Calculated properties

When the reaction MoF6 → MoF5* + F* at a full inhibitor layer of acetylacetone (enol) (bound by Hacac → C5H7O2* + ½ H2; 3.4 per nm²) on bare TiN(100) surface (1.78 nm² surface unit cell) is calculated with r2SCAN+rVV10, the Bader charge on the reacting Ti atom in the transition state is 2.06 e, the Bader charge on the reacting Mo atom in the transition state is 2.56 e and the Bader charge on the reacting F atom in the transition state is -0.72 e.